When CH3NC(CH3)NCH adsorbed on Ru(10-11) is calculated with rev-vdW-DF2, the shortest C–Ru bond length between adsorbate and surface is 2.09 Å, the shortest N–Ru bond length between adsorbate and surface is 2.07 Å, the longest C-N bond length in the adsorbate is 1.46 Å and the internal C-C bond length of the adsorbate is 1.49 Å.

When CH₃ adsorbed on the clean RuAl(110) surface (1.00 intact molecules per nm²) is calculated with r2SCAN+rVV10, the shortest bond from adsorbate C to surface Ru is 2.28 Å, the shortest bond from adsorbate C to surface Al is 2.26 Å and the maximum adsorption-induced C–H bond length change is 0.047 Å.